crystal & space group & system & theory & result \\
\hline
AgNi3Cu2 & P-3m1 & on the lattice of CoNi3Cu2 & r2SCAN meta-GGA & elastic constant C13 168.0 GPa; elastic constant C33 434.3 GPa; elastic constant C44 65.80 GPa; largest spin moment on one atom 0.434 μB; Poisson's ratio (Hill average) 0.351; longitudinal speed of sound in a polycrystal 6.048 km/s \\
VTaHf$_5$C$_3$ & P3m1 & at 1.5 GPa & vdW-DF2 & net magnetic moment 0.1 μB/atom \\
Sb$_4$TeSe$_3$Cl$_4$ & P3m1 & - & rVV10 & shear modulus (Hill average) 13.80 GPa; Young's modulus (Hill average) 35.39 GPa; elastic constant C11 59.19 GPa; elastic constant C12 18.37 GPa; elastic constant C13 17.42 GPa \\
PuB$_2$C & R$\bar{3}$m & +1.5% (10$\bar{1}$0) biaxial strain & DFT (PBEsol) & volume 11 Å³/atom \\